Compound, Symmetry, Theory, Result
tetragonal SnAl₄Cd₂GeAs₈, "P-42m, No. 111", r2SCAN+rVV10, net moment 0.00 μB per atom
tetragonal OsTaC, "P4/nmm, No. 129", r2SCAN, bulk modulus 345 GPa
(100) cubic TiPdF₆ surface, "Fm-3m, No. 225", r2SCAN, ionization potential 8.28 eV
Ba2Mg3O5, Immm, r2SCAN, energy of formation -2.82 eV per atom
orthorhombic MoFe₂O₆, "Aea2, No. 41", r2SCAN+U, energy of formation -1.70 eV per atom
(110) cubic BeHg₇Se₈ surface, "F-43m, No. 216", r2SCAN+rVV10, surface energy 0.29 J/m²
Sr9Sm6Al6Tc4O35, Immm, r2SCAN, density 6.39 g/cm³
tetragonal Au₄TiLa₂O₂, "I4/mmm, No. 139", r2SCAN, energy of formation -1.69 eV per atom